Calculated properties

* tantalum nitride (TaN) (P6_3mc): GGA-PBEsol mass density 12.64 g cm⁻³, mean distance to the closest neighbouring atom 1.968 Å, a-axis lattice constant 3.124 Å, c-axis length 6.061 Å, minimum pair distance r_min around Ta sites 1.968 Å [experimental value: TaN (hexagonal, P-62m): density 14.1 g/cm³ (directly measured, not X-ray density)]
* GaAl3As4 (P-3m1), -1.2% biaxial strain in the (11-20) plane: GGA-PBEsol strain perpendicular to the (11-20) plane 1.320 %